Computed values

formula, symmetry, case, theory, remark, result
diffusion of the interstitial Cu along the Σ5 (001) twist grain boundary in rock-salt TiN, -, -, DFT (r2SCAN), not checked against measurements, "migration activation energy Ea,m parallel to [310] 5.27 eV; migration activation energy Ea,m parallel to [-130] 5.27 eV; lowest-direction migration energy relative to bulk 4.06 eV; migration barrier in the easiest direction minus the bulk's, plus the segregation energy -3.21 eV"
"OH-terminated 4H-SiC(0001), one OH per outermost Si atom", -, "ordered monolayer of the silanetriol C11H24O3Si (O-H* + R-Si(OH)3 → O-Si(OH)2R* + H2O, R = undec-10-enyl), 4.07 molecules/nm², 1 per cell", rev-vdW-DF2, this kind of calculation missed its lab check; on the hexagonally stacked one of this polytype's two terraces; the silanes aren't cross-linked, "z_max(molecules) − z_max(uncoated surface), excluding H atoms 12.5 Å"
structurally rearranged OH-functionalized amorphous Ta2O5 surface following OH-to-Br ligand exchange at 0.8 nm⁻², -, 1.27 nm² surface cell, HSE06//r2SCAN+rVV10, one patch of a glass that a learned potential made; the starting surface has a lower form, "ΔV_vac relative to the unmodified surface, referenced to the bulk-like potential in the slab interior 0.24 eV"
gaseous Si(CH2SiMe3)Cl3, -, name: trichloro(trimethylsilylmethyl)silane, binary-encounter-Bethe (BEB) theory on G0W0 levels//ωB97X-D3(BJ), not checked against measurements, total electron ionization cross section at 12 eV 0.372 Å²; total electron ionization cross section at 15 eV 3.40 Å²; total electron ionization cross section at 20 eV 10.5 Å²; total electron ionization cross section at 30 eV 20.2 Å²; total electron ionization cross section at 50 eV 27.5 Å²; total electron ionization cross section at 70 eV 28.6 Å²
amorphous SiO2 surface with 4.1 OH groups per nm², -, "band of the umbrella of CH3 bonded to C (one mode per cell) at the reacting site before the step O-H* + O-Si(nPr)Cl2* → (O)2Si(nPr)Cl* + HCl (earlier: Si(nPr)Cl3 binds at O-H and loses Cl as HCl), cell area 1.5 nm²", DFT-PBEsol, "not checked against measurements; one small patch, and a learned potential made the glass", infrared intensity per cell for polarization perpendicular to the surface 0.1 km/mol
amorphous InZnO_x (In/Zn = 1/2), -, "Zn atom (neighbours O at 1.99, 2.00, 2.04, 2.10 and 2.29 Å; nearest metal Zn at 2.57 Å), defect-free, melt-quenched sample 6", DFT (r2SCAN), not checked against measurements; a learned potential made the glass, "ΔEB(Zn 1s, initial state) with respect to the pristine-film Zn average -0.04 eV"
wurtzite GaN, P63mc, "Ca on Ga's site next to P on N's site, net spin 0 μB at charge +3 and 1 μB at charge +2, in a metastable form at charge +2", HISS, it has rearranged away from the named sites; one charge is never the lowest (negative U); the same atoms are lower as another defect; a lower electronic state was found; such values missed their lab check, "Franck–Condon shift dFC in charge state +3, from the geometry of charge state +2 2.05 eV; Franck–Condon shift dFC in charge state +2, from the geometry of charge state +3 2.31 eV"
transformation of HCl plus AlCl2(SbH2)(H2O) into AlCl3(H2O) plus SbH3 under aqueous conditions, -, "undissociated species, c = 1 mol/L, pure H2O as implicit solvent only", ωB97M-V/C-PCM//B3LYP-D4, checked against only a few measurements, reaction free energy at 25 °C -106.4 kJ/mol